| formula | space group | theory | result |
|---|---|---|---|
| Zn<sub>10</sub>S<sub>6</sub>Te<sub>3</sub>Se | P1, no. 1 | PBEsol | mean distance from Te to its 4 nearest neighbours 2.591 Å |
| Ge<sub>2</sub>BiSbTe<sub>2</sub>Se<sub>3</sub> | Cm, no. 8 | PBEsol | mean distance from Te to its 4 nearest neighbours 2.959 Å; mean distance from Se to its 4 nearest neighbours 2.847 Å |
| Cd<sub>2</sub>Zn<sub>8</sub>S<sub>8</sub>TeSe | Pm, no. 6 | PBEsol | mean distance from Te to its 4 nearest neighbours 2.552 Å; mean distance from Se to its 4 nearest neighbours 2.425 Å |
| SnGeSb<sub>2</sub>Te<sub>3</sub>Se<sub>2</sub> | Cm, no. 8 | PBE | mean distance from Te to its 4 nearest neighbours 3.036 Å; mean distance from Se to its 4 nearest neighbours 2.938 Å |
| Ag4Mg2Ge2Te5S3 | P1 | PBEsol | mean distance from Te to its 4 nearest neighbours 2.719 Å |
| Cd<sub>6</sub>Se<sub>3</sub>TeS<sub>2</sub> | Cm, no. 8 | PBEsol | mean distance from Te to its 4 nearest neighbours 2.787 Å; mean distance from S to its 4 nearest neighbours 2.541 Å |
| Cd<sub>12</sub>Se<sub>9</sub>TeS<sub>2</sub> | Cm, no. 8 | PBE | mean distance from Te to its 4 nearest neighbours 2.838 Å; mean distance from S to its 4 nearest neighbours 2.587 Å |
| Be<sub>2</sub>Zn<sub>4</sub>Te<sub>3</sub>Se<sub>3</sub> | Cm, no. 8 | PBEsol | mean distance from Te to its 4 nearest neighbours 2.523 Å |
| In<sub>4</sub>S<sub>4</sub>TeSe | P1, no. 1 | PBE | mean distance from Te to its 4 nearest neighbours 2.920 Å |
| Mg<sub>4</sub>S<sub>3</sub>Te | Pm, no. 6 | PBEsol | mean distance from Te to its 4 nearest neighbours 2.751 Å |
| Ge<sub>2</sub>BiSbTeSe<sub>4</sub> | Cm, no. 8 | PBEsol | mean distance from Te to its 4 nearest neighbours 2.918 Å; mean distance from Se to its 4 nearest neighbours 2.840 Å |
| In6C3TeS2 | Cm | PBE | mean distance from Te to its 4 nearest neighbours 2.848 Å; mean distance from S to its 4 nearest neighbours 2.689 Å |
| Mg<sub>2</sub>Cd<sub>2</sub>TeSe<sub>3</sub> | C2, no. 5 | PBEsol | mean distance from Te to its 4 nearest neighbours 2.772 Å; mean distance from Se to its 4 nearest neighbours 2.614 Å |
| CaY2Te3Se | Pm | PBEsol | mean distance from Te to its 4 nearest neighbours 3.056 Å; mean distance from Se to its 4 nearest neighbours 2.907 Å |
| TiSn<sub>3</sub>S<sub>4</sub>TeSe<sub>3</sub> | Cm, no. 8 | r2SCAN | mean distance from Te to its 4 nearest neighbours 3.030 Å; mean distance from Se to its 4 nearest neighbours 2.899 Å |